ScW (P4/nmm) was studied in r2SCAN, where its nearest-neighbour W–W distance equals 2.67 angstrom and its nearest-neighbour Sc–W distance equals 2.89 angstrom.
Within r2SCAN, Ti3MoGa4 (Pmn21) is found to have a nearest-neighbour Ga–Ga distance of 2.64 angstrom, a nearest-neighbour Ti–Ga distance of 2.66 angstrom and a nearest-neighbour Mo–Ga distance of 2.68 angstrom.
Within r2SCAN+rVV10, Rb2Ba2US6 (C2/m) is found to have a nearest-neighbour U–S distance of 2.56 angstrom, a nearest-neighbour Ba–S distance of 3.10 angstrom and a nearest-neighbour Rb–S distance of 3.30 angstrom.
Within r2SCAN+U, CuMgMn4O8 (P1) is found to have a nearest-neighbour Mn–O distance of 1.89 angstrom, a nearest-neighbour Cu–O distance of 1.92 angstrom and a nearest-neighbour Mg–O distance of 1.95 angstrom.
Pr2MgPdO6 (P21/c) was studied in r2SCAN, where its nearest-neighbour Pd–O distance equals 2.00 angstrom, its nearest-neighbour Mg–O distance equals 2.04 angstrom and its nearest-neighbour Pr–O distance equals 2.39 angstrom.
Ba4TiIrO8 (Cmmm) was studied in r2SCAN, where its nearest-neighbour Ti–O distance equals 1.98 angstrom, its nearest-neighbour Ir–O distance equals 2.02 angstrom and its nearest-neighbour Ba–O distance equals 2.71 angstrom.
Sr3Cu4Zn2 (C2/m) was studied in r2SCAN, where its nearest-neighbour Cu–Cu distance equals 2.46 angstrom, its nearest-neighbour Cu–Zn distance equals 2.49 angstrom and its nearest-neighbour Sr–Cu distance equals 3.24 angstrom.
GdRhTe (F-43m) was studied in r2SCAN, where its nearest-neighbour Gd–Rh distance equals 2.83 angstrom and its nearest-neighbour Rh–Te distance equals 2.83 angstrom.
Within r2SCAN, Ba2In3Sn (Cm) is found to have a nearest-neighbour In–In distance of 2.95 angstrom, a nearest-neighbour In–Sn distance of 3.01 angstrom, a nearest-neighbour Ba–In distance of 3.57 angstrom and a nearest-neighbour Ba–Sn distance of 3.58 angstrom.
CaMgB12 (P4/mmm) was studied in r2SCAN, where its nearest-neighbour B–B distance equals 1.65 angstrom, its nearest-neighbour Mg–B distance equals 3.02 angstrom and its nearest-neighbour Ca–B distance equals 3.03 angstrom.
Rb3Ge2I7 (I4/mmm) was studied in r2SCAN+rVV10, where its nearest-neighbour Ge–I distance equals 2.91 angstrom and its nearest-neighbour Rb–I distance equals 3.62 angstrom.
Within r2SCAN+rVV10, Cs2TeSe8 (P-1) is found to have a nearest-neighbour Se–Se distance of 2.34 angstrom, a nearest-neighbour Te–Se distance of 2.82 angstrom and a nearest-neighbour Cs–Se distance of 3.53 angstrom.
Ca2Mg3Au2Al (Cm) was studied in r2SCAN, where its nearest-neighbour Au–Al distance equals 2.69 angstrom, its nearest-neighbour Mg–Au distance equals 2.72 angstrom and its nearest-neighbour Ca–Au distance equals 2.98 angstrom.
Within r2SCAN, Sc6Al2O (Fm-3m) is found to have a nearest-neighbour Sc–O distance of 2.20 angstrom and a nearest-neighbour Sc–Al distance of 3.12 angstrom.
Ag3OsBr9 (Cc) was studied in r2SCAN+rVV10, where its nearest-neighbour Os–Br distance equals 2.41 angstrom and its nearest-neighbour Ag–Br distance equals 2.54 angstrom.
Rb2Tl3Br5 (C2/m) was studied in r2SCAN+rVV10, where its nearest-neighbour Tl–Br distance equals 3.18 angstrom and its nearest-neighbour Rb–Br distance equals 3.47 angstrom.